{"formula": "shorted capacitor of tetragonal (P42/nmc) ZrO2 (100) between RuAl(110) electrodes", "case": "8 cation planes thick, clamped to the polar phase's lattice, pseudocubic indices, fourfold axis in the plane along the polar phase's long axis, CsCl-type RuAl strained to fit the film, abrupt single-domain model, at the narrower of its two interfaces", "xc": "r2SCAN+rVV10", "remark": "not checked against measurements", "interfacial Zr–Ru contact density (Zr in the film, Ru in the electrode) [per nm²]": 15.0, "shortest distance from a film zirconium atom to an electrode ruthenium atom [Å]": 2.77, "average Zr(film)–Ru(electrode) contact distance [Å]": 3.18, "interfacial Zr–Al contact density (Zr in the film, Al in the electrode) [per nm²]": 12.5, "shortest distance from a film zirconium atom to an electrode aluminum atom [Å]": 2.94, "average Zr(film)–Al(electrode) contact distance [Å]": 3.16}